Simulation summary

With r2SCAN, we obtain for the (114) surface of BePdSe2 (P-4m2) an ionisation energy of 5.83 eV.
Calculations on GeSiTe3 (C2, no. 5) with HSE06 yield a calculated minimum direct energy gap of 1.65 eV and a theoretical density of 4.40 g/cc.